First-principles data

[DFT (PBEsol)] monoclinic Hf1 Ni1 Si3 Ti1 (Pm, no. 6): volume per atom = 14.6 Å^3/atom
[DFT (r2SCAN)] tetragonal In1 La2 Ni2 (P4/mbm, no. 127): volume per atom = 22.5 Å^3/atom
[optB88-vdW] orthorhombic Ca1 Rb2 Sn1 (Cmcm, no. 63): volume per atom = 48.7 Å^3/atom
[PET-OMAD-S+D3(BJ) (machine-learned potential)] monoclinic Hf1 Pt2 Se8 Ti1 (C2, no. 5): volume per atom = 20.2 Å^3/atom